First-principles data

Calculations on Au substituting for Si at the Σ19 (331)[1-10] symmetric tilt grain boundary in diamond-cubic Si (substituting on the most compressed Si site, charge 0, one solute atom per 0.97 nm²) with r2SCAN (remark: not checked against measurements) yield a ΔE_seg (bulk Si substitutional reference, negative = exothermic segregation) of 0.00 eV.